DFT results

When Sc3AmB4O12 (C2, monoclinic) is calculated with r²SCAN, the magnetic moment per atom is 0.30 Bohr magnetons per atom. When Cu3Ni2 (R-3m, rhombohedral) is calculated with r²SCAN, the PDOS(EF) of nickel 3d orbitals per eV per atom of Ni is 0.90 and the PDOS(EF) of copper 3d orbitals per eV per atom of Cu is 0.10.